compound  symmetry  case  functional  remark  electron effective mass [electron masses]
monoclinic Cd1 O3 Sn1  C2/m, no. 12  -  DFT (PBE)  -  0.19
tetragonal ordered MgS$_{0.8}$Se$_{0.2}$  I-4m2, no. 119  -  LAK  -  0.30
AgHV2O6  R3  -  DFT (PBE)  -  1.73
trigonal Ga2 In1 N3  P3m1, no. 156  shear strain of +6.75% between the [11-20] and [0001] directions  PW91  doubtful: the differences between the cells may be largely numerical noise or rounding  0.09
bütschliite K$_{2}$CaC$_{2}$O$_{6}$  -  (0001) biaxial strain, ε = -0.5%  DFT (PBE)  -  0.69
K2Li8TaNbO10  P1  -  DFT-LDA  doubtful  5.32
tetragonal Br4 C1 Mg4  I4/mmm, no. 139  P = 1.5 GPa  PBE+D3  -  0.14
tetragonal B1 In1 N2  P-4m2, no. 115  -  PW91  -  0.14
trigonal Al4 S2 Se1 Te1  P3m1, no. 156  P = 1.5 GPa  LAK  doubtful  0.67
AgCuCl2  P3m1  +3.6% biaxial strain in the (0001) plane  DFT (PBE)  -  0.22
monoclinic ordered Hf$_{0.5}$Zr$_{0.5}$O$_{2}$  Pc, no. 7  (001) in-plane biaxial strain of +1.6%, no out-of-plane cell relaxation  SCAN  -  2.19
monoclinic Ge1 N4 Si2  Cc, no. 9  (001) biaxial strain, ε = -2%  PBEsol+D3(BJ)  -  1.30
monoclinic ordered Ga$_{0.25}$Al$_{0.75}$N  Cm, no. 8  (001) in-plane biaxial strain of -2.25%, no out-of-plane cell relaxation  DFT-LDA  -  0.32
orthorhombic ordered W$_{0.25}$Mo$_{0.75}$S$_{2}$  Pmm2, no. 25  -  vdW-DF-C09  doubtful  0.74
monoclinic ordered GeS$_{0.125}$Se$_{0.875}$  Cm, no. 8  ε = -2.25% along [010], all other strain components zero  GLLB-SC  -  0.25
tetragonal Ba2 O6 Ti1 Zr1  P4/mmm, no. 123  (001) biaxial strain, ε = -1%  DFT (PBE)  -  0.64
Pb3HfZr2O9  P3m1  +3% biaxial strain in the (0001) plane  LAK  -  0.40
WMo2S4Se2  P3m1  +2.25% uniaxial strain along [1-100]  rev-vdW-DF2  -  0.63
rhombohedral F6 Pt1 Zn1  R-3, no. 148  -  WC  -  3.37
SnO  -  sheet, -1.5% uniaxial strain along a shortest lattice vector  LDA (VWN)  -  0.92
PbZrO3  P4mm  +3.6% biaxial strain in the (100) plane, other dimensions held  DFT (PBEsol)  -  0.36
monoclinic O5 Sb2  P2$_{1}$/c, no. 14  (100) biaxial strain, ε = +1.6%  DFT (PBEsol)  doubtful: this method may have relaxed the cell to another structure than the given one  0.19
Cd1 S2 Sn1  -  ultrathin sheet  vdW-DF-cx  -  0.38
trigonal Se8 Sn3 Zr1  P-3m1, no. 164  (0001) in-plane biaxial strain of +1.5%, no out-of-plane cell relaxation  r2SCAN meta-GGA  -  0.42
trigonal Ga3 In1 N6 Y2  P31m, no. 157  -  r2SCAN+rVV10  -  0.18
Bi1 Sb1 Se1 Te2  -  ultrathin sheet, ε$_{yy}$ = +4.5%, other strain components zero, y in-plane and ⊥ shortest lattice vector  DFT (PBEsol)  -  0.09
tetragonal Hf2 O8 Ti1 Zr1  I-42m, no. 121  -  DFT (PBE)  -  2.75
tetragonal Ba1 Cl6 Cs2 Pb1  P4/mmm, no. 123  -  PBE+D3  -  0.36
orthorhombic Al2 Pb1 S4  Cccm, no. 66  (001) biaxial strain, ε = +2%  DFT (PBE)  -  0.57
trigonal Al2 In1 N3  P-3m1, no. 164  (0001) biaxial strain, ε = +2%  DFT (PBE)  doubtful  0.34
trigonal Ga2 Lu1 O6 Sc1  P-3m1, no. 164  -  WC  -  0.33
tetragonal Br2 F1 Rb1  P4/mmm, no. 123  -  DFT (PBEsol)  -  0.35